According to HSE, Tl replacing In (site 2 of 2) in Bi3InO6 (R-3) (1 in 4) has a calculated largest energy gap near the Fermi level of 3.179 eV and a calculated energy separation between the highest filled and lowest empty states of 3.179 eV.